Simulation summary

Compound  System  Method  Remark  Result
Al_Hf–V_O pair at the 180° domain wall lying in the (010) plane of the polar o-phase (Pca2₁) of HfO2  Pbca-like wall with tetragonal mode reversed and polar layers in registry, q = +1, defect pair at (0, 0, 0) and (0.25, -0.25, 0.25) in the nonpolar parent cell, 3-fold coordinated O site, one pair per 53 Å² of wall  r2SCAN+rVV10  not checked against measurements; uncorrected for its images' field, which can attract the wall  defect–wall interaction energy, with attraction counted as positive -0.003 eV; magnitude of the energy change of the defect from one domain to the other 0.001 eV
thermal ALD of Ni2Si on Ni-terminated δ-Ni2Si(100) (b < a < c setting) using NiCl2 followed by Si3H8  doses: 10 Pa for 2 s then 100 Pa for 10 s, with 5 s purges  a mean-field microkinetic model on r2SCAN+rVV10//rev-vdW-DF2 (worse than guessing on published processes)  this model missed its lab check; growth from the precursor alone may be false; some by-products' volatility is assumed; saturation is unsure, as dense layers rebuild the surface; unlimited, CVD-like growth from an endless supply of gas, off the film's composition, with solid NiCl2 favoured; the amount may depend on the film's assumed reach  net Ni atom uptake per ALD cycle at 200 °C 30 atoms/nm²; net Si atom uptake per ALD cycle at 200 °C 61 atoms/nm²; net Ni atom uptake per ALD cycle at 300 °C 51 atoms/nm²; net Si atom uptake per ALD cycle at 300 °C 100 atoms/nm²
the reaction ZrCl4* + H* → ZrCl3* + HCl* on Si-terminated ZrSi2(021) (axes c < a < b)  -  harmonic transition-state theory on RPBE//rev-vdW-DF2  the saddle is mainly another motion than the bond's breaking  log10 of the forward rate constant in site⁻¹ s⁻¹ at 200 °C and unit coverages 0.7; log10 of the forward rate constant in site⁻¹ s⁻¹ at 300 °C and unit coverages 3.0; log10 of the forward rate constant in site⁻¹ s⁻¹ at 400 °C and unit coverages 4.7; lg(k_rev/s⁻¹) at 300 °C, site-normalised, unit coverages 11.3
wz-AlN with Sc on 50% of all cation sites, ordered into alternate cation layers along c  unstressed, Al24Sc24N48 simulation cell, collective (uniform) polarization switching through a layered hexagonal intermediate structure  LDA  the same calculation in r2SCAN+rVV10 missed its lab check; real films switch at far lower fields  theoretical intrinsic coercivity from the steepest slope of the polarization-reversal path, forward 6.9 MV/cm; intrinsic coercive field from the maximum slope of the switching path, backward 6.9 MV/cm